First-principles data

* Ag2MnSbSe4 (Pmn21, #31): r2SCAN meta-GGA heat of formation -0.32 eV per atom
* ordered InAs0.4Sb0.6 (Cm, #8), (010) facet, 4.5 Å film: HSE06 hybrid DFT valence band maximum below the vacuum level 5.28 eV
* L21 CuNi2Sb, neutral nickel vacancy defect, 32-atom cell, from the pure elements: r²SCAN+rVV10 E_form -0.02 eV
* Ag5Zr3 (P4/mmm, #123), (110) facet, 9.4 Å film: HISS WF 4.19 eV